DFT results

compound	system	method	remark	log10 uptake rate on Cu(111) minus log10 uptake rate on SiOCH at 150 °C	log10 uptake rate on Cu(111) minus log10 uptake rate on SiOCH at 250 °C	log10 uptake rate on Cu(111) minus log10 uptake rate on SiOCH at 350 °C
uncovered Cu(111) compared with a SiOCH surrogate, methylated amorphous SiO2 carrying 2.8 Si-bound CH3 and 1.4 OH per nm²	initial uptake of Hf(NO3)4 with no inhibitor, precursor pressure at the surface 10 Pa	transition-state theory on rev-vdW-DF2//r²SCAN+rVV10 (no better than guessing on published processes)	this method missed its lab check on sticking probabilities; first steps on ideal surfaces, not a film's selectivity; one patch of a glass that a learned potential made; the slab may have a lower form; this approach missed its lab check on selectivity; uptake on Cu(111) may be too high; uptake on SiOCH may be too high	2.7	3.5	4.0